Relaxed structures from a DFT study of these cases:
- interstitial N in PtSi (Pnma)
- off-center N on Si's site in PtSi (Pnma)
- off-center N on Pt's site in PtSi (Pnma)
- N at a vacancy of Pt near Pt on Si's site in PtSi (Pnma)

They can include metastable forms and reference structures, such as a clean host or a free molecule. Learned potentials proposed many of the starting structures, and made any amorphous part.

A periodic cell (NPt96Si96), relaxed in PBEsol:
193
Lattice="-11.1608 10.8233 0 11.1608 10.8233 0 0 -10.8233 -11.8373" pbc="T T T"
Si -0.956 9.921 -11.465
Si -0.983 -8.156 -11.336
Si -0.992 -4.528 -11.343
Si 4.584 -4.518 -11.34
Si -6.545 -0.902 -11.329
Si -0.999 -0.902 -11.339
Si 4.548 -0.902 -11.305
Si -6.558 2.697 -11.346
Si -0.992 2.724 -11.343
Si 4.584 2.714 -11.34
Si 4.603 6.322 -11.346
Si -0.983 6.352 -11.336
Pt -2.803 -6.33 -10.731
Pt 2.777 -6.314 -10.7
Pt -2.797 -2.726 -10.729
Pt 2.747 -2.709 -10.688
Pt -8.37 0.91 -10.698
Pt -2.797 0.922 -10.729
Pt 2.747 0.905 -10.688
Pt -2.803 4.526 -10.731
Pt 2.777 4.51 -10.7
Pt 2.791 8.109 -10.698
Pt 8.345 1.065 -10.51
Pt -2.816 7.955 -10.51
Pt -0.015 -6.336 -10.019
Pt -5.577 -2.698 -10.012
Pt -0.029 -2.71 -10.015
Pt 5.53 -2.719 -10.001
Pt -5.577 0.894 -10.012
Pt -0.029 0.906 -10.015
Pt 5.53 0.915 -10.001
Pt -5.596 4.5 -10.015
Pt -0.015 4.532 -10.019
Pt 5.564 4.519 -10.015
Pt -0.008 8.173 -10.029
Pt -0.008 11.669 -10.029
Si 7.37 -0.902 -9.455
Si -3.778 -4.526 -9.401
Si 1.792 -4.52 -9.372
Si -3.773 -0.902 -9.403
Si 1.788 -0.902 -9.368
Si -9.367 2.699 -9.378
Si -3.778 2.722 -9.401
Si 1.792 2.716 -9.372
Si 1.794 6.32 -9.378
Si 1.801 9.921 -9.384
Si 7.366 2.8 -9.295
Si -3.795 6.22 -9.295
Si -1.805 -2.724 -8.39
Si 3.761 -2.712 -8.364
Si -7.377 0.905 -8.384
Si -1.805 0.92 -8.39
Si 3.761 0.908 -8.364
Si -7.39 4.501 -8.382
Si -1.788 4.548 -8.393
Si 3.771 4.519 -8.382
Si 9.373 4.471 -8.393
Si 3.784 8.115 -8.384
Si -1.789 8.103 -8.328
Si -1.789 11.74 -8.328
Pt 5.62 -0.902 -7.763
Pt -5.574 2.707 -7.753
Pt 5.587 6.312 -7.753
Pt 0.014 -4.513 -7.739
Pt -5.566 -0.902 -7.736
Pt 0.016 -0.902 -7.735
Pt 0.014 2.709 -7.739
Pt 5.567 2.713 -7.727
Pt -5.594 6.306 -7.727
Pt 0.014 6.337 -7.743
Pt 0.005 9.921 -7.734
Pt 0.014 13.505 -7.743
Pt -2.767 -0.902 -7.114
Pt 2.812 -0.902 -7.052
Pt -8.362 2.701 -7.051
Pt -2.773 2.759 -7.118
Pt 2.799 6.318 -7.051
Pt 8.388 6.26 -7.118
Pt 2.799 9.921 -7.067
Pt 2.792 2.721 -7.049
Pt 8.381 2.727 -6.999
Pt -8.369 6.298 -7.049
Pt -2.78 6.292 -6.999
Pt -2.77 9.921 -7.035
Si -4.604 0.915 -6.453
Si 6.557 8.104 -6.453
Si 0.987 -2.707 -6.416
Si 0.987 0.903 -6.416
Si 6.585 0.9 -6.434
Si -10.176 4.5 -6.413
Si -4.596 4.504 -6.405
Si 0.984 4.52 -6.413
Si 6.564 4.515 -6.405
Si -4.576 8.12 -6.434
Si 0.994 8.126 -6.41
Si 0.994 11.717 -6.41
Si -1.014 -0.902 -5.421
Si -6.573 2.719 -5.426
Si -0.998 2.694 -5.426
Si 4.588 2.709 -5.416
Si -6.572 6.31 -5.416
Si -0.981 6.302 -5.401
Si 4.588 6.301 -5.426
Si 10.162 6.325 -5.426
Si -6.553 9.921 -5.438
Si -0.994 9.921 -5.411
Si 4.575 9.921 -5.423
Si -0.981 13.54 -5.401
Pt -2.809 0.961 -4.912
Pt 8.351 8.058 -4.912
Pt 2.785 0.914 -4.799
Pt -8.387 4.5 -4.776
Pt -2.806 4.468 -4.764
Pt 2.774 4.519 -4.776
Pt 8.355 4.551 -4.764
Pt -8.376 8.105 -4.799
Pt -2.803 8.102 -4.769
Pt 2.788 8.125 -4.778
Pt -2.803 11.741 -4.769
Pt 2.788 11.717 -4.778
Pt -0.014 -2.708 -4.093
Pt -0.014 0.904 -4.093
Pt -5.593 4.522 -4.095
Pt -0.019 4.498 -4.094
Pt 5.568 4.498 -4.095
Pt -5.581 8.12 -4.112
Pt -0.015 8.116 -4.095
Pt 5.577 8.102 -4.085
Pt -5.581 11.722 -4.112
Pt -0.015 11.726 -4.095
Pt 5.577 11.741 -4.085
Pt -0.019 15.344 -4.094
Si 7.18 9.921 -3.673
Si 1.879 -0.902 -3.498
Si 1.804 2.705 -3.46
Si -9.357 6.314 -3.46
Si -3.768 6.289 -3.464
Si 1.801 6.322 -3.454
Si -3.767 9.921 -3.471
Si 1.792 9.921 -3.457
Si 1.801 13.521 -3.454
Si -3.768 13.554 -3.464
Si -3.744 2.644 -3.442
Si 7.417 6.376 -3.442
N 8.528 9.921 -2.566
Si 3.779 4.516 -2.46
Si -7.355 8.103 -2.474
Si -1.803 8.096 -2.455
Si 3.775 8.119 -2.451
Si -7.355 11.74 -2.474
Si -1.803 11.747 -2.455
Si 3.775 11.724 -2.451
Si 3.779 15.327 -2.46
Si -1.725 0.628 -2.448
Si -1.809 4.407 -2.443
Si 9.436 8.392 -2.448
Si -1.809 15.436 -2.443
Pt 0.202 -0.902 -1.804
Pt 0.04 2.762 -1.811
Pt -5.551 6.329 -1.833
Pt 0.012 6.319 -1.826
Pt 5.601 6.268 -1.834
Pt -5.537 9.921 -1.832
Pt 0.005 9.921 -1.824
Pt 5.48 9.921 -1.778
Pt -5.551 13.513 -1.833
Pt 0.012 13.523 -1.826
Pt 5.601 13.575 -1.834
Pt 0.04 17.081 -1.811
Pt -2.739 2.466 -1.178
Pt -2.764 6.244 -1.159
Pt -2.764 13.598 -1.159
Pt -2.739 17.377 -1.178
Pt 2.82 2.708 -1.134
Pt 2.798 6.323 -1.128
Pt -8.264 9.921 -1.147
Pt -2.769 9.921 -1.147
Pt 2.759 9.921 -1.122
Pt 2.798 13.52 -1.128
Pt 2.82 17.135 -1.134
Si 1.02 0.936 -0.491
Si -4.576 4.509 -0.512
Si 0.998 4.528 -0.494
Si -4.576 8.113 -0.508
Si 0.977 8.114 -0.499
Pt 8.005 9.921 -0.476
Si -4.576 11.729 -0.508
Si 0.977 11.728 -0.499
Si -4.576 15.334 -0.512
Si 0.998 15.315 -0.494
Si 1.02 18.906 -0.491
Si 6.51 8.059 -0.449
Si 6.51 11.783 -0.449

A periodic cell (NPt96Si96), relaxed in PBEsol:
193
Lattice="-11.1608 10.8233 0 11.1608 10.8233 0 0 -10.8233 -11.8373" pbc="T T T"
Si -0.999 -8.101 -11.354
Si -0.998 -4.498 -11.348
Si 4.573 -4.481 -11.332
Si -6.546 -0.899 -11.33
Si -0.993 -0.881 -11.325
Si 4.579 -0.877 -11.334
Si -6.559 2.717 -11.328
Si -0.996 2.728 -11.337
Si 4.585 2.724 -11.334
Si -0.977 6.319 -11.33
Si 4.601 6.328 -11.345
Si -0.928 9.931 -11.302
Pt -2.807 -6.419 -10.738
Pt 2.771 -6.356 -10.705
Pt -2.797 -2.771 -10.685
Pt 2.764 -2.749 -10.706
Pt -2.808 0.848 -10.681
Pt 8.358 0.797 -10.688
Pt -8.371 0.853 -10.693
Pt 2.772 0.853 -10.699
Pt -2.801 4.455 -10.745
Pt 2.792 4.458 -10.695
Pt 2.803 8.071 -10.697
Pt -2.811 7.964 -10.628
Pt -0.02 -6.265 -10.016
Pt -5.572 -2.691 -10.018
Pt -0.026 -2.678 -10.029
Pt 5.547 -2.653 -10
Pt -5.592 0.924 -10.014
Pt 5.565 0.946 -10.017
Pt -0.023 0.953 -10.024
Pt 0.023 4.53 -10.014
Pt -5.611 4.557 -10.013
Pt 5.575 4.556 -10.01
Pt 0.008 8.143 -9.998
Pt -0.009 11.787 -10.008
Si -3.758 -4.565 -9.382
Si 1.788 -4.527 -9.375
Si 7.386 -0.971 -9.368
Si 1.786 -0.925 -9.382
Si 7.385 2.648 -9.388
Si -9.366 2.687 -9.379
Si -3.791 2.706 -9.413
Si 1.799 2.675 -9.364
Si 1.825 6.287 -9.369
Si 1.809 9.891 -9.374
Si -3.733 -0.938 -9.334
Si -3.796 6.233 -9.345
Si -1.775 4.596 -8.452
Si 3.753 -2.707 -8.377
Si -7.388 0.896 -8.38
Si 3.779 0.89 -8.38
Si -7.411 4.522 -8.384
Si 3.791 4.496 -8.373
Si 9.355 4.476 -8.401
Si -1.79 8.097 -8.367
Si 3.79 8.101 -8.379
Si -1.801 11.697 -8.384
Si -1.769 -2.669 -8.325
Si -1.787 0.934 -8.333
Pt -5.562 -0.92 -7.773
Pt 0.048 -0.854 -7.774
Pt -5.611 2.742 -7.781
Pt 0.012 -4.451 -7.736
Pt 5.593 -0.863 -7.744
Pt 0.019 2.687 -7.704
Pt 5.601 2.745 -7.743
Pt 0.033 6.326 -7.741
Pt -5.589 6.356 -7.733
Pt 5.612 6.352 -7.736
Pt 0.012 9.955 -7.747
Pt -0.001 13.578 -7.745
Pt -2.784 2.899 -7.218
Pt 2.798 -0.918 -7.053
Pt -8.389 2.696 -7.061
Pt 2.803 2.682 -7.059
Pt 8.386 2.655 -7.067
Pt -8.38 6.306 -7.055
Pt 2.819 6.289 -7.055
Pt 8.397 6.251 -7.085
Pt -2.774 9.888 -7.051
Pt 2.799 9.898 -7.058
Pt -2.695 -0.867 -6.997
Pt -2.777 6.319 -7.045
Si -4.776 0.92 -6.493
Si 0.906 -2.62 -6.374
Si 0.982 0.874 -6.365
Si 6.578 0.919 -6.425
Si -10.186 4.544 -6.423
Si -4.621 4.535 -6.423
Si 0.982 4.505 -6.408
Si 6.574 4.527 -6.418
Si -4.591 8.139 -6.415
Si 0.992 8.132 -6.42
Si 6.612 8.15 -6.425
Si 0.978 11.748 -6.431
Si -0.987 2.641 -5.397
Si 4.601 2.74 -5.426
Si -6.603 2.775 -5.439
Si -0.987 6.319 -5.418
Si -6.597 6.364 -5.422
Si 4.609 6.355 -5.421
Si 10.184 6.372 -5.424
Si -6.568 9.943 -5.428
Si -0.985 9.943 -5.424
Si 4.583 9.963 -5.439
Si -0.987 13.563 -5.427
Pt -3.043 1.349 -5.096
Si -1.347 -0.69 -4.962
Pt 2.878 0.891 -4.784
Pt 8.363 4.432 -4.794
Pt -8.407 4.485 -4.787
Pt -2.803 4.512 -4.787
Pt 2.785 4.504 -4.794
Pt 8.327 7.933 -4.778
Pt -8.412 8.087 -4.792
Pt -2.804 8.091 -4.773
Pt 2.778 8.09 -4.787
Pt -2.8 11.681 -4.783
Pt 2.733 11.699 -4.784
Pt -0.049 -2.61 -4.062
Pt -0.015 4.526 -4.103
Pt -5.615 4.584 -4.089
Pt 5.573 4.565 -4.087
Pt -5.59 8.172 -4.097
Pt -0.023 8.154 -4.101
Pt 5.554 8.212 -4.1
Pt -5.564 11.77 -4.094
Pt -0.024 11.775 -4.101
Pt 5.46 11.805 -4.123
Pt -0.022 15.407 -4.098
Pt 0.206 0.979 -4.047
N -2.515 -0.056 -3.685
Si 1.844 -0.912 -3.46
Si -9.375 6.31 -3.457
Si -3.778 6.302 -3.46
Si 1.794 6.303 -3.465
Si -3.77 9.904 -3.45
Si 1.786 9.903 -3.46
Si -3.776 13.499 -3.456
Si 1.788 13.523 -3.454
Si 1.87 2.735 -3.439
Si -3.872 2.767 -3.445
Si 7.375 6.221 -3.425
Si 7.397 9.633 -3.256
Si -1.812 4.443 -2.472
Si 3.787 4.487 -2.462
Si -7.381 8.089 -2.477
Si -1.804 8.079 -2.457
Si 3.761 8.096 -2.466
Si -7.345 11.7 -2.452
Si -1.798 11.687 -2.461
Si 3.749 11.706 -2.452
Si -1.798 15.289 -2.469
Si 3.754 15.307 -2.464
Si -1.643 0.763 -2.39
Si 9.371 8.038 -2.404
Pt 0.085 -0.828 -1.768
Pt 0.043 2.802 -1.801
Pt -5.565 6.382 -1.826
Pt 0.009 6.365 -1.835
Pt 5.584 6.402 -1.819
Pt -5.546 9.967 -1.817
Pt 0.009 9.969 -1.824
Pt 5.578 10.014 -1.807
Pt -5.548 13.585 -1.814
Pt 0.003 13.584 -1.83
Pt 5.562 13.611 -1.806
Pt 0.02 17.183 -1.803
Pt -2.76 2.524 -1.209
Pt 2.828 2.647 -1.127
Pt -2.775 6.229 -1.142
Pt 2.802 6.262 -1.143
Pt -8.317 9.864 -1.135
Pt -2.769 9.86 -1.126
Pt 2.794 9.874 -1.137
Pt -2.769 13.458 -1.143
Pt 2.779 13.477 -1.125
Pt -2.783 17.032 -1.13
Pt 2.809 17.09 -1.136
Pt 8.404 9.722 -0.967
Si 1.016 0.963 -0.475
Si -4.6 4.542 -0.5
Si 0.988 4.564 -0.488
Si -4.573 8.135 -0.487
Si 0.978 8.137 -0.502
Si -4.579 11.745 -0.488
Si 0.976 11.752 -0.493
Si 6.579 11.756 -0.504
Si 1.002 15.348 -0.495
Si -4.618 15.374 -0.493
Si 1.017 18.947 -0.477
Si 6.55 8.145 -0.449

A periodic cell (NPt96Si95), relaxed in PBEsol:
192
Lattice="-11.1608 10.8233 0 11.1608 10.8233 0 0 -10.8233 -11.8373" pbc="T T T"
Si 4.63 -4.457 -11.37
Si -0.972 6.357 -11.363
Si -0.976 9.937 -11.356
Si -0.982 -8.099 -11.348
Si -0.986 -4.484 -11.341
Si -6.576 -0.873 -11.346
Si -0.991 -0.875 -11.335
Si 4.581 -0.861 -11.339
Si -6.564 2.739 -11.344
Si -0.977 2.743 -11.34
Si 4.589 2.737 -11.341
Si 4.578 6.347 -11.34
Pt -2.799 -6.356 -10.737
Pt 2.784 -6.367 -10.705
Pt -2.81 -2.754 -10.717
Pt 2.78 -2.763 -10.704
Pt -2.803 0.847 -10.712
Pt -8.388 0.854 -10.707
Pt 2.771 0.851 -10.695
Pt 8.359 0.883 -10.665
Pt 2.77 4.461 -10.698
Pt -2.804 8.017 -10.665
Pt 2.736 8.068 -10.718
Pt -2.806 4.356 -10.612
Pt 0.003 -6.269 -10.026
Pt -0.016 -2.654 -10.012
Pt -5.61 -2.647 -10.023
Pt 5.56 -2.626 -9.999
Pt -5.599 0.955 -10.017
Pt -0.015 0.957 -10.014
Pt 5.563 0.965 -10.013
Pt -5.6 4.583 -10.025
Pt -0.016 4.584 -10.007
Pt 5.565 4.568 -10.016
Pt -0.018 8.174 -10.013
Pt -0.012 11.765 -10.013
Si -3.783 -4.541 -9.399
Si 1.806 -4.536 -9.379
Si -3.786 -0.927 -9.398
Si 1.797 -0.934 -9.371
Si 7.393 -0.934 -9.371
Si -9.36 2.682 -9.381
Si 1.798 2.683 -9.368
Si 7.371 2.704 -9.379
Si -3.767 6.249 -9.365
Si 1.797 6.291 -9.371
Si 1.791 9.895 -9.386
Si -3.782 2.622 -9.33
Si -1.806 -2.772 -8.387
Si 3.775 -2.733 -8.381
Si -7.39 0.878 -8.387
Si -1.795 0.882 -8.382
Si 3.782 0.874 -8.375
Si 9.367 4.404 -8.442
Si -7.381 4.488 -8.388
Si -1.799 4.461 -8.352
Si 3.781 4.481 -8.376
Si -1.8 8.08 -8.371
Si 3.767 8.082 -8.394
Si -1.796 11.68 -8.381
Pt -5.578 -0.838 -7.751
Pt 0.032 -4.447 -7.733
Pt 0.018 -0.857 -7.73
Pt 5.603 -0.83 -7.732
Pt -5.577 2.766 -7.744
Pt 0.014 2.76 -7.734
Pt 5.597 2.793 -7.721
Pt -5.557 6.378 -7.742
Pt 0.017 6.369 -7.73
Pt 5.598 6.382 -7.746
Pt 0.015 9.97 -7.736
Pt 0.02 13.582 -7.741
Pt 8.412 6.127 -7.168
Pt -2.775 -0.952 -7.133
Pt 2.803 -0.961 -7.058
Pt 2.809 2.643 -7.05
Pt 8.38 2.611 -7.087
Pt -8.362 2.658 -7.059
Pt -8.351 6.261 -7.061
Pt 2.798 9.865 -7.067
Pt -2.78 2.63 -7.014
Pt -2.773 6.249 -7.035
Pt 2.82 6.255 -7.048
Pt -2.769 9.863 -7.043
Si 0.989 -2.677 -6.38
Si -4.596 0.928 -6.417
Si 0.968 0.918 -6.402
Si 6.562 0.948 -6.409
Si -10.173 4.54 -6.419
Si -4.589 4.538 -6.412
Si 0.994 4.536 -6.413
Si 6.576 4.571 -6.369
Si 0.99 8.143 -6.413
Si -4.583 8.154 -6.418
Si 6.523 8.155 -6.421
Si 0.98 11.753 -6.413
Si -1.044 -0.942 -5.392
Si -0.986 2.717 -5.405
Si -6.586 2.769 -5.432
Si 4.592 2.752 -5.407
Si -6.56 6.346 -5.426
Si -0.986 6.338 -5.412
Si 4.619 6.33 -5.395
Si 10.175 6.323 -5.412
Si -6.566 9.96 -5.419
Si -0.993 9.955 -5.412
Si 4.573 9.983 -5.435
Si -1.016 13.562 -5.422
Pt 8.455 7.949 -5.113
Pt -2.831 0.767 -4.76
Pt 2.767 0.83 -4.785
Pt -2.807 4.438 -4.769
Pt -8.393 4.474 -4.78
Pt 2.773 4.452 -4.779
Pt 8.42 4.459 -4.814
Pt -8.322 8.061 -4.792
Pt -2.804 8.068 -4.774
Pt 2.761 8.058 -4.776
Pt -2.813 11.709 -4.773
Pt 2.761 11.672 -4.785
Pt 0.046 -2.669 -4.141
Pt -0.037 0.935 -4.095
Pt 5.59 4.536 -4.095
Pt -5.601 4.577 -4.093
Pt -0.012 4.557 -4.094
Pt -5.575 8.182 -4.094
Pt -0.016 8.172 -4.091
Pt 5.538 8.226 -4.121
Pt -5.593 11.793 -4.091
Pt -0.027 11.784 -4.094
Pt 5.54 11.847 -4.111
Pt 0.002 15.377 -4.098
Si 1.769 -0.953 -3.464
Si -3.771 2.653 -3.453
Si 1.803 2.668 -3.462
Si -9.395 6.321 -3.453
Si -3.777 6.283 -3.456
Si 7.3 9.829 -3.524
Si -3.775 9.913 -3.459
Si 1.796 9.894 -3.458
Si 1.795 13.511 -3.454
Si -3.778 13.583 -3.466
Si 1.811 6.279 -3.448
Si 7.753 7.128 -3.01
N 8.348 8.744 -2.684
Si -1.796 4.481 -2.465
Si 3.822 4.503 -2.467
Si -7.378 8.092 -2.469
Si -1.8 8.096 -2.46
Si 3.788 8.079 -2.459
Si -7.391 11.697 -2.473
Si -1.806 11.717 -2.459
Si 3.754 11.713 -2.465
Si -1.824 15.35 -2.519
Si 3.768 15.317 -2.464
Si -1.817 0.831 -2.438
Pt 0.029 -0.795 -1.8
Pt 0.019 2.75 -1.825
Pt -5.565 6.375 -1.822
Pt 0.021 6.364 -1.821
Pt 5.682 6.452 -1.844
Pt -5.559 9.989 -1.822
Pt 0.019 9.977 -1.816
Pt 5.549 10.051 -1.823
Pt -5.557 13.603 -1.817
Pt 0.007 13.588 -1.82
Pt 5.594 13.592 -1.821
Pt 0.002 17.149 -1.805
Pt -2.772 2.659 -1.142
Pt 2.814 2.665 -1.145
Pt -2.769 6.263 -1.148
Pt 2.831 6.255 -1.135
Pt -8.342 9.869 -1.147
Pt -2.769 9.879 -1.144
Pt 2.79 9.862 -1.138
Pt -2.769 13.491 -1.143
Pt 2.799 13.486 -1.131
Pt 2.803 17.092 -1.141
Pt 8.353 9.934 -0.984
Pt -2.768 16.872 -1.021
Si 0.934 18.973 -0.558
Si 0.997 0.935 -0.498
Si -4.602 4.545 -0.503
Si 1.002 4.533 -0.511
Si 0.992 8.14 -0.494
Si -4.595 8.154 -0.503
Si 6.578 8.215 -0.452
Si -4.587 11.77 -0.503
Si 0.987 11.763 -0.496
Si 6.595 11.763 -0.491
Si -4.594 15.37 -0.489
Si 0.982 15.372 -0.494

A periodic cell (NPt95Si96), relaxed in PBEsol:
192
Lattice="-11.1608 10.8233 0 11.1608 10.8233 0 0 -10.8233 -11.8373" pbc="T T T"
Si 4.612 -4.504 -11.37
Si 4.612 -0.907 -11.37
Si -6.564 2.711 -11.352
Si 4.597 2.701 -11.352
Si -0.993 -8.114 -11.334
Si -0.985 -4.513 -11.341
Si -6.567 -0.9 -11.339
Si -0.985 -0.898 -11.341
Si -0.993 2.702 -11.334
Si -0.981 6.302 -11.31
Si 4.593 6.312 -11.339
Si -0.981 9.933 -11.31
Pt -2.805 -6.294 -10.703
Pt 2.778 -6.317 -10.712
Pt -2.794 -2.706 -10.71
Pt 2.783 -2.706 -10.707
Pt -8.384 0.903 -10.707
Pt -2.805 0.883 -10.703
Pt 2.778 0.906 -10.712
Pt 2.777 4.508 -10.707
Pt -2.807 8.117 -10.652
Pt 2.783 8.117 -10.692
Pt 8.352 0.954 -10.649
Pt -2.809 4.457 -10.649
Pt -0.012 -6.32 -10.009
Pt -5.588 -2.706 -10.018
Pt 0.003 -2.706 -10.022
Pt 5.568 -2.706 -10.04
Pt -5.596 0.913 -10.02
Pt -0.012 0.908 -10.009
Pt 5.562 0.886 -10.033
Pt -5.599 4.525 -10.033
Pt -0.013 4.506 -10.005
Pt 5.565 4.499 -10.02
Pt -0.014 8.117 -10.022
Pt -0.013 11.729 -10.005
Si -3.78 -4.495 -9.372
Si 1.809 -4.513 -9.381
Si -3.78 -0.917 -9.372
Si 1.809 -0.899 -9.381
Si 7.389 -0.884 -9.372
Si -9.365 2.708 -9.378
Si -3.783 2.666 -9.358
Si 1.796 2.704 -9.378
Si 7.377 2.745 -9.358
Si -3.772 6.296 -9.372
Si 1.794 6.311 -9.379
Si 1.794 9.924 -9.379
Si -1.771 -2.706 -8.402
Si 3.798 -2.706 -8.39
Si -1.797 0.847 -8.367
Si -7.379 0.902 -8.383
Si 3.787 0.901 -8.39
Si -7.374 4.51 -8.39
Si 3.782 4.51 -8.383
Si 9.363 4.565 -8.367
Si -1.808 8.117 -8.355
Si 3.79 8.117 -8.366
Si -1.809 4.454 -8.349
Si -1.809 11.781 -8.349
Pt 0.02 -4.512 -7.743
Pt -5.571 -0.912 -7.749
Pt 0.02 -0.9 -7.743
Pt 5.607 -0.907 -7.747
Pt -5.57 2.716 -7.745
Pt 0.008 2.714 -7.735
Pt 5.591 2.695 -7.745
Pt -5.553 6.319 -7.747
Pt -0.007 6.319 -7.748
Pt 5.59 6.324 -7.749
Pt -0.007 9.916 -7.748
Pt 0.008 13.521 -7.735
Pt -2.783 -1.009 -7.057
Pt 2.82 -0.904 -7.066
Pt -8.362 2.714 -7.066
Pt 2.799 2.698 -7.066
Pt -8.341 6.315 -7.066
Pt 2.781 6.307 -7.067
Pt 8.377 6.421 -7.057
Pt 2.781 9.927 -7.067
Pt -2.786 2.597 -7.018
Pt 8.375 2.815 -7.018
Pt -2.781 6.274 -7.034
Pt -2.781 9.961 -7.034
Si 1.031 -2.706 -6.432
Si -4.593 0.871 -6.413
Si 0.966 0.89 -6.397
Si 6.58 0.914 -6.416
Si -10.195 4.521 -6.397
Si -4.581 4.498 -6.416
Si 0.972 4.513 -6.419
Si 6.567 4.54 -6.413
Si -4.574 8.117 -6.422
Si 0.967 8.117 -6.435
Si 0.972 11.722 -6.419
Si 6.668 8.117 -6.331
Si 4.565 6.263 -5.454
Si 4.565 9.972 -5.454
Si -0.991 -0.955 -5.395
Si -6.583 2.735 -5.433
Si -1.006 2.688 -5.411
Si 4.578 2.677 -5.433
Si -6.556 6.312 -5.424
Si -1.002 6.305 -5.417
Si 10.17 6.366 -5.395
Si -6.556 9.923 -5.424
Si -1.002 9.929 -5.417
Si -1.006 13.547 -5.411
Pt 2.784 0.898 -4.795
Pt -2.813 4.419 -4.767
Pt -8.377 4.513 -4.795
Pt 2.753 4.512 -4.795
Pt -8.322 8.117 -4.787
Pt -2.805 8.117 -4.78
Pt 2.708 8.117 -4.788
Pt 2.753 11.723 -4.795
Pt -2.813 11.815 -4.767
Pt -2.844 0.612 -4.74
Pt 8.317 4.799 -4.74
Pt 5.436 8.117 -4.199
Pt 0.095 -2.706 -4.145
Pt -0.022 0.939 -4.09
Pt 5.536 4.434 -4.118
Pt -5.587 4.522 -4.096
Pt -0.03 4.517 -4.093
Pt -5.577 8.117 -4.095
Pt -0.032 8.117 -4.098
Pt -5.587 11.713 -4.096
Pt -0.03 11.718 -4.093
Pt 5.536 11.801 -4.118
Pt -0.022 15.296 -4.09
N 8.291 8.117 -3.557
Si 1.82 -0.896 -3.463
Si -3.762 2.583 -3.48
Si 1.796 2.701 -3.463
Si -9.341 6.308 -3.463
Si -3.772 6.287 -3.468
Si 1.789 6.305 -3.458
Si 7.354 6.645 -3.549
Si 7.354 9.59 -3.549
Si -3.772 9.948 -3.468
Si 1.789 9.93 -3.458
Si 1.796 13.534 -3.463
Si -3.762 13.652 -3.48
Si -1.831 0.856 -2.474
Si -1.809 4.496 -2.457
Si 3.784 4.51 -2.469
Si -7.36 8.117 -2.454
Si -1.802 8.117 -2.459
Si 3.757 8.117 -2.465
Si -7.376 11.719 -2.467
Si -1.809 11.739 -2.457
Si 3.784 11.725 -2.469
Si 3.784 15.339 -2.467
Si -1.831 15.379 -2.474
Si 9.526 8.117 -2.351
Pt 5.641 6.326 -1.876
Pt 5.641 9.909 -1.876
Pt 0.013 -0.895 -1.836
Pt 0.011 2.716 -1.817
Pt -5.556 6.308 -1.82
Pt 0.014 6.313 -1.822
Pt -5.556 9.927 -1.82
Pt 0.014 9.922 -1.822
Pt -5.553 13.54 -1.825
Pt 0.011 13.519 -1.817
Pt 5.608 13.518 -1.825
Pt 0.013 17.13 -1.836
Pt -2.77 2.695 -1.139
Pt 2.808 2.702 -1.149
Pt -2.773 6.312 -1.143
Pt 2.825 6.312 -1.142
Pt -8.359 9.918 -1.137
Pt -2.773 9.923 -1.143
Pt 2.825 9.922 -1.142
Pt -2.77 13.54 -1.139
Pt 2.808 13.533 -1.149
Pt 2.801 17.14 -1.137
Pt 8.408 9.96 -1.045
Pt -2.753 17.098 -1.045
Si 0.988 0.911 -0.495
Si -4.583 4.499 -0.505
Si 0.991 4.51 -0.499
Si -4.588 8.117 -0.502
Si 1.003 8.117 -0.511
Si 6.619 8.117 -0.523
Si -4.583 11.736 -0.505
Si 0.991 11.725 -0.499
Si 6.595 11.703 -0.513
Si 0.988 15.324 -0.495
Si -4.566 15.356 -0.513
Si 1.006 18.941 -0.499
